Simulation summary

r2SCAN+rVV10 run on an O vacancy near the interface of orthorhombic Hf0.5Zr0.5O2(100) on amorphous Al2O3, 5.1 Å into the amorphous Al2O3 from interface 1, total charge 0, reaction: the O vacancy + H2 → 2 H on its cations (remark: one path at one site in one model; may include a change elsewhere in the stack; not checked against measurements) finished: energy of the final state with respect to the neutral site plus free H2 = -1.25 eV
RPBE run on V_O defect in the interface region of a-HfO2 on a-SiO2, interface model 2, 1.2 Å into the amorphous SiO2 from interface 1, total charge 0, reaction: Si-Si + H2 → Si-H + H-Si (remark: one path at one site in one model; an end point may not be fully relaxed; may include a change elsewhere in the stack; the products have a lower arrangement; not checked against measurements) finished: energy of the final state with respect to the neutral site plus free H2 = 0.95 eV
HISS run on oxygen vacancy near the a-La2O3/a-HfO2 interface, 0.5 Å into the amorphous HfO2 from interface 1, total charge 0, reaction: the O vacancy + H2 → 2 H on its cations (remark: one path at one site in one model; may include a change elsewhere in the stack; not checked against measurements) finished: energy of the final state with respect to the neutral site plus free H2 = -1.91 eV